Calculated properties

PBEsol predicts that Ni3Ag2Cu2 (C2/m) has a density of 9.857 g/cm³, a mean distance to the nearest neighbour of 2.468 Å, a lattice constant a of 8.535 Å, a lattice constant b of 2.648 Å, a lattice constant c of 7.751 Å and a β of the conventional cell of 93.53 °.
PBEsol gives Fe2Co2Al3Si (P4/mmm) (P4/mmm ordering, 25% unlike pairs) a density of 6.364 g/cm³, a mean distance to the nearest neighbour of 2.406 Å, a lattice constant a of 2.802 Å and a lattice constant c of 22.50 Å.
r²SCAN predicts that ordered Cs0.5Rb1.5PI5 (Pmm2) has a density of 3.855 g/cm³, a mean distance to the nearest neighbour of 3.018 Å, a lattice constant a of 8.506 Å, a lattice constant b of 8.519 Å, a lattice constant c of 10.23 Å and a mean distance from the I site to its first shell of neighbours of 2.754 Å.
PBEsol gives Li2RhGa (F-43m) (+2.4% equibiaxial strain in (001)) a density of 5.785 g/cm³, a mean distance to the nearest neighbour of 2.592 Å, a shortest distance from Li to its first shell of neighbours of 2.592 Å, a longest distance from Li to its first shell of neighbours of 2.592 Å and a strain normal to the (001) plane of -2.799 %.
PBEsol gives Co7Sn (Fm-3m) a density of 9.601 g/cm³, a mean distance to the nearest neighbour of 2.533 Å, a lattice constant a of 7.163 Å and a mean distance from the Co site to its 12 nearest neighbours of 2.533 Å.
When CdSiO3 (rhombic) is measured, the density is 4.93 g/cm³. PBEsol gives CdSiO3 (R-3c) a density of 6.771 g/cm³, a mean distance to the nearest neighbour of 1.901 Å, a lattice constant a of 5.073 Å, a lattice constant c of 12.44 Å and a mean distance from the Cd site to its 3 nearest neighbours of 2.207 Å.
Measurements on MoGe2 (β, MoSi2 type, I4/mmm) find a density of 8.91 g/cm³ (calculated from X-ray cell). r²SCAN gives MoGe2 (P6_222) a density of 8.881 g/cm³, a mean distance to the nearest neighbour of 2.647 Å, a lattice constant a of 4.806 Å, a lattice constant c of 6.765 Å and a mean distance from the Mo site to its 10 nearest neighbours of 2.724 Å.
r²SCAN gives Nb4GaO8 (F-43m) a density of 6.104 g/cm³, a mean distance to the nearest neighbour of 1.989 Å, a lattice constant a of 8.525 Å and a mean distance from the O site to its first shell of neighbours of 2.010 Å.